First-principles data

Within r2SCAN, CaSnF6 (space group P-31c) is found to have an electron effective mass for density of states calculations of 0.76 m_e, a DOS effective mass md* for holes of 34.62 m_e, a minimum interband spacing to the next-higher band over near-edge electron states of 0.72 eV, a m*e along the lightest axis of 0.76 m_e, a largest principal value of the conduction-band effective mass tensor of 0.79 m_e and an energy separation between the CBM and the opposite-spin conduction band edge of 0.00 eV.
A (011)-oriented surface of orthorhombic zirconium tantalum nitride ZrTaN3 (space group Cmcm, orthorhombic) was studied in PBEsol, where its surface energy per unit area equals 1.36 J m⁻².